DFT results

Formula & Space group & Method & Remark & ΔH$_{f}$ [eV per atom] \\
\hline
ordered GeS$_{1.25}$Se$_{0.75}$ & Pm, no. 6 & DFT-LDA & doubtful: it includes the strain energy of another functional's geometry & -0.26 \\